Calculated properties

CaAl$_{2}$O$_{4}$ in P2$_{1}$/m, monoclinic, substitutional Re impurity at the Al site (site 1 of 2), 1/8 substitution | DFT-HSE06 | calculated largest gap near E$_{F}$ 2.529 eV | calculated electronic gap between occupied and empty levels 2.306 eV | total magnetization of the cell 2 μ_B | highest spin moment of any atom 1.762 μ_B
In2Al5GeSb6 in P1, close pair | vdW-DF2 (remark: doubtful) | calculated largest gap near E$_{F}$ 0.425 eV
PdNi$_{5}$ in P-3m1, trigonal | r2SCAN+rVV10 | heat of formation 0.07 eV/atom
Mn$_{2}$RhAuSb$_{2}$ in P-4m2, tetragonal | PBEsol+DMFT | calculated band gap E$_{g}$ 0.00 eV
NbIrNi$_{4}$ in F-43m, cubic, neutral antisite Ir on the Nb sublattice, periodic cell with 24 atoms | DFT-HSE06 | N(E) within ~0.4 eV of E$_{F}$ 0.392 states/eV per atom | spin polarisation near the Fermi level -10.57 % | total magnetization of the cell 12.47 μ_B | highest spin moment of any atom 0.787 μ_B
SrZnSi in P6$_{3}$/mmc, hexagonal, neutral C at an interstitial site, periodic cell with 24 atoms | r2SCAN+SOC (remark: doubtful: the average over energy may be far from the value at the Fermi level itself, and can even change the other way) | N(E) within ~0.4 eV of E$_{F}$ 0.246 states/eV per atom
Ti$_{3}$PdPt$_{2}$Ge$_{2}$Si in Amm2, orthorhombic | DFT-r2SCAN | mean nearest-neighbour (NN) distance of platinum for a coordination number of 4 2.486 Å
Ba$_{5}$AgZn$_{4}$(110) surface in P4/mmm, tetragonal, d$_{slab}$ = 11.3 Å | PET-OMat-S (machine-learned potential) | surface energy γ 0.31 J/m2
ordered In$_{0.25}$Ga$_{0.25}$Al$_{0.5}$P in Pmm2, orthorhombic | SCAN0 | calculated largest gap near E$_{F}$ 3.027 eV | calculated electronic gap between occupied and empty levels 3.027 eV
NiCu$_{2}$Sn$_{4}$(010) surface in C2/m, monoclinic, d$_{slab}$ = 10.3 Å | DFT-r2SCAN | N(E) within ~0.2 eV of E$_{F}$ 0.386 states/eV per atom
Mn$_{6}$Fe$_{2}$Co$_{3}$Ge in Amm2, orthorhombic | PET-OMat-S (machine-learned potential) | K$_{0}$ 123 GPa
Fe$_{7}$CoB$_{4}$ in Amm2, orthorhombic, substitutional Cr impurity at the Fe site (site 2 of 5), 1/21 substitution | DFT-PBEsol | substitution energy E$_{sub}$ 0.07 eV
MnAl in P4/mmm, tetragonal, substitutional Hf impurity at the Mn site, 1/16 substitution | PBEsol+DMFT | long-time d-shell moment in the paramagnet (maximum over sites) 2.522 μ_B | maximum instantaneous local moment of a d shell 2.925 μ_B
ordered TiPtS$_{1.5}$Se$_{2.5}$ in Pm, monoclinic | r2SCAN+D3(BJ) (remark: doubtful: the average over energy may be far from the value at the Fermi level itself, and can even change the other way) | N(E) within ~0.4 eV of E$_{F}$ 0.205 states/eV per atom
RhPt$_{8}$Pd$_{2}$ in C2/m, monoclinic | DFT-HSE06 (remark: doubtful: it includes the strain energy of another functional's geometry) | heat of formation -0.02 eV/atom
Sc4N2Te3 in Pnma | DSH | calculated largest gap near E$_{F}$ 2.099 eV | calculated electronic gap between occupied and empty levels 2.099 eV